CoPtNiSi₃ [R3m, No. 160], neutral V_Si defect (next to 1 Co, 3 Ni, 3 Pt and 3 Si), supercell of 24 atoms
functional: r²SCAN
mean density of states in a window of roughly ±0.4 eV centred on E_F: 0.472 states/eV per atom